DFT results

Sb(0001) in contact with LaPO4(001) by r2SCAN+rVV10 with HSE06 band edges => electron Schottky barrier 3.28 eV
a-SmTaO4 on a GaN substrate by r2SCAN with hybrid band edges (remark: a learned potential made the glass; 4f levels left out) => valence band offset (VBO, barrier for holes from the semiconductor into the insulator) 0.926 eV
P6/mmm ThIr5(10-10) on Fm-3m LaS(100) by r2SCAN+rVV10 => W_sep 2.64 J m-2, shortest nearest-neighbour distance across the interface 2.92 Å, V_CPD 3.52 eV
rhombohedral Al2O3(01-12) on a Pb2OClF(001) substrate by r2SCAN+rVV10 => W_sep 1.06 J m-2, shortest nearest-neighbour distance across the interface 1.78 Å, interfacial dipole energy 0.30 eV
CoSi(111) on a hexagonal MoTe2(0001) substrate by r2SCAN+rVV10 (remark: this method failed a lab check: work of separation) => W_sep 1.89 J m-2
P42/nmc Zn3P2(001) on Cmc21 Cs2Se3(010) by r2SCAN+rVV10 with HSE06 band edges => hole barrier from the film into the substrate 1.43 eV, electron barrier from the substrate into the film 0.96 eV
Rh2Sn on 3C-SiC(110) by r²SCAN => interfacial energy 1.20 J m-2
Si(110) on a monoclinic Al2O3(100) substrate by r2SCAN+rVV10 => W_sep 0.35 J m-2, shortest nearest-neighbour distance across the interface 1.78 Å, interfacial dipole energy 1.26 eV
WTe2(001) on a ZnSnP2(110) substrate by r2SCAN+rVV10 => shortest nearest-neighbour distance across the interface 3.44 Å, interfacial dipole energy -0.18 eV
4H SiC(11-20) on P21/c TaON(100) by r2SCAN+rVV10 => W_sep 3.71 J m-2, shortest nearest-neighbour distance across the interface 1.65 Å, interfacial dipole energy -0.22 eV
NbAs(101) on a TiNb3O6(10-11) substrate by r2SCAN+rVV10 => shortest nearest-neighbour distance across the interface 1.98 Å, interfacial dipole energy 0.36 eV
SrN6(113) on a CaBr2(110) substrate by r2SCAN+rVV10 => W_sep 0.36 J m-2, shortest nearest-neighbour distance across the interface 2.43 Å, interfacial dipole energy -0.99 eV
amorphous Si0.9Zr0.1O2 on GaN by dielectric-dependent PBE0 (remark: a learned potential made the glass) => calculated insulator bandgap E_g 9.391 eV
a-Si0.6Al0.4N1.2 on a Ga2AsSb substrate by dielectric-dependent PBE0 (remark: a learned potential made the glass; this method failed its lab check) => calculated insulator bandgap E_g 4.327 eV
Pt(001) in contact with InTaO4(010) by r2SCAN+rVV10 (remark: this method failed a lab check: a work of adhesion's change between two substrates) => W_sep 1.38 J m-2, adhesion work (no more than twice the surface energy of the metal) 1.38 J m-2, contact angle 117 °
MgZnO (18.75% Mg)/ZnO heterojunction, pseudomorphic on ZnO(10−10) by HSE06+SOC (remark: this method failed a lab check: barrier for holes) => hole barrier from the first layer into the second layer -0.141 eV
Ni(111) on MgTiO3(0001) (ilmenite structure) by r2SCAN+rVV10 with HSE06 band edges => electron Schottky barrier 2.11 eV
NiSi(001) on a La2SiO5(10-1) substrate by r2SCAN+rVV10 => shortest nearest-neighbour distance across the interface 1.71 Å, interfacial dipole energy 1.74 eV
RuB2(001) contact to TeO2(101) by r2SCAN+rVV10 with HSE06 band edges (remark: this method failed a lab check: a barrier's change between two metals on one substrate) => electron Schottky barrier 2.04 eV, hole Schottky barrier 2.09 eV
HfTe2/1L SnSe2 junction by r2SCAN+rVV10 => rigid work of separation 0.233 J m-2, interlayer spacing at the contact 3.567 Å, WF of the contact 4.877 eV, change in vacuum level upon adsorption of the 2D material 0.386 eV
Fm-3m HfO2(111) on F-43m InSb(111)A by r2SCAN+rVV10 with HSE06 band edges => hole barrier from the film into the substrate -4.16 eV, electron barrier from the substrate into the film 1.18 eV
CuTe on β-Ga2O3(100) by r2SCAN with HSE06 band edges (remark: this method failed its lab check) => electron Schottky barrier 1.41 eV, hole Schottky barrier 2.78 eV
Au3Zn/β-Ga2O3(100) interface by r2SCAN with HSE06 band edges (remark: this method failed its lab check) => electron Schottky barrier 0.59 eV, hole Schottky barrier 3.60 eV
Cu3Au(111) in contact with Ni2Si(100) by r2SCAN+rVV10 => W_sep 3.00 J m-2, adhesion work (no more than twice the surface energy of the metal) 3.00 J m-2, metal–substrate distance 1.56 Å
MgB2(10-11) on an YScO3(100) substrate by r2SCAN+rVV10 => shortest nearest-neighbour distance across the interface 1.46 Å, interfacial dipole energy 0.61 eV
ZnSe(100)/ZnSiAs2(100), lattice match 3 by HSE06 (remark: not checked against measurements) => hole barrier from the film into the substrate -0.52 eV, electron barrier from the substrate into the film 0.13 eV
FePt3 on β-Ga2O3(100) by r2SCAN with HSE06 band edges (remark: this method failed its lab check) => electron Schottky barrier 1.16 eV, hole Schottky barrier 3.03 eV
interfacial Si impurity occupying the Al, Ga or In site in the In0.5Al0.5As-on-In0.5Ga0.5As(001) heterostructure, 2D concentration of 1.44×10¹⁴ atoms per cm² by r²SCAN => segregation energy E_seg from the In0.5Ga0.5As interior 0.03 eV, segregation energy E_seg from the In0.5Al0.5As interior -0.23 eV, impurity energy difference (In0.5Al0.5As bulk minus In0.5Ga0.5As bulk) 0.27 eV
Zr2Si on Si(001), with segregated Ga by r²SCAN => interfacial energy 0.59 J m-2
Au(111) in contact with LaInO3(001) by r2SCAN+rVV10 with HSE06 band edges => electron Schottky barrier 2.29 eV
NbSe2/1L arsenene junction by r2SCAN+rVV10 => rigid work of separation 0.306 J m-2, interlayer spacing at the contact 3.224 Å, WF of the contact 5.802 eV, change in vacuum level upon adsorption of the 2D material -0.582 eV
AlN(0001)A on a RbSmO2(0001) substrate by r2SCAN+rVV10 => W_sep 0.55 J m-2, shortest nearest-neighbour distance across the interface 2.94 Å, interfacial dipole energy 1.28 eV